Crystal	Case	Functional	Remark	ΔE_B(O 1s, initial state) with respect to the pristine-film O average [eV]	O 1s binding energy shift in the initial-state approximation, relative to the same atom without the defect [eV]
amorphous InGaZnO4	O atom (bonded to 2 In, 1 Ga and 1 Zn; 3.85 Å from the defect) at interstitial H (charge -1; as H on metal; nearest metals In at 1.9 Å, Zn at 2.1 Å, Ga at 2.1 Å, Zn at 2.3 Å and In at 3.1 Å)	r2SCAN	not checked against measurements; a learned potential made the glass; usually not the lowest form at this charge; without the cell's charged background, about 0.2 eV higher per unit of positive charge; with the core hole its sign may differ	0.29	-0.08
amorphous In-Ga-Zn-O (In:Ga:Zn = 10:1:1)	O atom (bonded to 3 In; 3.95 Å from the defect) at interstitial H (charge -1; as a hydroxyl; nearest metals Zn at 2.3 Å, Ga at 2.4 Å, In at 2.6 Å, In at 2.6 Å and In at 2.9 Å)	r2SCAN	not checked against measurements; a learned potential made the glass; it may ionize in a larger cell; metals trap two of the electrons, and in HSE06 such forms are almost never as stable as charge +1; includes a lasting rearrangement of the glass; without the cell's charged background, about 0.2 eV higher per unit of positive charge; with the core hole its sign may differ	-0.07	-0.08
amorphous In-Ga-Zn-O (In:Ga:Zn = 2:2:1)	O atom (bonded to 1 In, 2 Ga and 1 Zn; 3.78 Å from the defect) at interstitial H (charge +1; as a hydroxyl; nearest metals In at 2.4 Å, In at 2.6 Å, Ga at 2.7 Å, In at 3.1 Å and In at 3.3 Å)	r2SCAN	not checked against measurements; a learned potential made the glass; includes a lasting rearrangement of the glass; without the cell's charged background, about 0.2 eV higher per unit of positive charge; with the core hole its sign may differ	0.37	0.15
a-GaZnO (Ga:Zn = 1:1)	O atom (bonded to 3 Ga and 1 Zn; to 2 Ga and 1 Zn without the defect; 2.18 Å from the defect) at an O vacancy (charge +2; the missing O was bonded to 2 Ga and 1 Zn; nearest metals Ga at 1.9 Å, Ga at 2.0 Å, Zn at 2.2 Å, Zn at 3.1 Å and Ga at 3.2 Å)	r2SCAN	not checked against measurements; a learned potential made the glass; without the cell's charged background, about 0.2 eV higher per unit of positive charge; with the core hole its sign may differ	0.93	0.97